DFT results

Q: What does HISS give for the (10-11) surface of TaCo6Si6 [P6/mmm] (10.9 Å film)?
A: The work function φ is 5.2 eV.